When ordered Pb2SnSe2.5Te0.5 (P3m1, No. 156) (at 4 GPa) is calculated with GGA-PBEsol, the change in volume is -6.476 %.
We ran r²SCAN on In3Al4As4Bi3 (R3m, No. 160) (at 4 GPa) and found that its change in volume is -6.337 %.
We ran GGA-PBEsol on FeMnPt3Ni (P4mm, No. 99) (at 6 GPa) (remark: not the ground state) and found that its change in volume is -3.765 %.
We ran r2SCAN+rVV10 on Ge3S2Te4 (P3m1, No. 156) (at 4 GPa) and found that its change in volume is -9.559 %.
We ran r2SCAN+D3(BJ) on In2GaTe2S (P4mm, No. 99) (at 3 GPa) and found that its change in volume is -7.717 %.
When Sr2CuZn2Sb3 (P63/mmc) (at 1 GPa) is calculated with r²SCAN, the change in volume is -1.944 %.
When carbon diselenide (P4_2/mnm, No. 136) (at 2 GPa) is calculated with HSE06+D3, the change in volume is -25.89 %.
When SnGe2STe2 (P-3m1, No. 164) (at 2 GPa) is calculated with r²SCAN, the change in volume is -3.401 %.
When CuTiNS (R-3m, No. 166) (at 8 GPa) is calculated with r²SCAN, the change in volume is -4.776 %.
When La2NiVO6 (R-3, No. 148) (at 4.5 GPa) is calculated with r²SCAN, the change in volume is -2.360 %.
When SRO (P6_3mc, No. 186) (at 15 GPa) is calculated with r²SCAN, the change in volume is -13.33 %.
We ran r²SCAN on ordered Cd0.75Zn0.25S (R-3m, No. 166) (at 12 GPa) and found that its change in volume is -10.28 %.